{"formula": "monoclinic C₆H₃Cl₃", "sg": "C2/c", "xc": "r²SCAN+rVV10", "hole effective mass (harmonic mean over directions) [m0]": 1.883}
{"formula": "tetragonal Sn₂SSe", "sg": "P4̄m2", "xc": "LAK", "N(E) within ~0.2 eV of E_F [states/eV per atom]": 0.550, "Fermi-surface average of v_F [10⁵ m/s]": 4.890}
{"formula": "rhombohedral Mg₂RhAl₃", "sg": "R3̄m", "case": "at 5 GPa", "xc": "PBEsol", "calculated energy gap [eV]": 0.00}
{"formula": "monoclinic CH₇N₇O₄", "sg": "Pc", "xc": "HLE16", "calculated minimum direct energy gap [eV]": 2.378}
{"formula": "tetragonal Ba₂PH", "sg": "P4/nmm", "case": "cell parameters taken from Ba₂AsH", "xc": "evGW0@r²SCAN", "calculated energy gap [eV]": 1.58}
{"formula": "cubic Rb₃SF", "sg": "Pm3̄m", "xc": "WC", "calculated energy gap [eV]": 2.09}
{"formula": "tetragonal Co₄NiAl₃", "sg": "P4mm", "xc": "PBEsol", "calculated energy gap [eV]": 0.00}
{"formula": "trigonal MgCdS₂", "sg": "P3m1", "xc": "SCAN+rVV10", "average volume per atom [Å³ per atom]": 23.7}
{"formula": "monoclinic CuAl₄Sb₄Te", "sg": "Cm", "xc": "HSE06", "remark": "doubtful: it includes the strain energy of another functional's geometry", "enthalpy of formation [eV per atom]": -0.23}
{"formula": "rhombohedral Pd₃WSe₅", "sg": "R3", "xc": "r²SCAN", "N(E) within ~0.2 eV of E_F [states/eV per atom]": 0.480}
{"formula": "monoclinic CBr₃F₃Ge", "sg": "C2/m", "xc": "optB88-vdW", "hole effective mass (harmonic mean over directions) [m0]": 2.181}
{"formula": "tetragonal Ta₇Cr", "sg": "I4/mmm", "case": "cell parameters taken from V₇Cr", "xc": "PBEsol", "B_0 [GPa]": 553}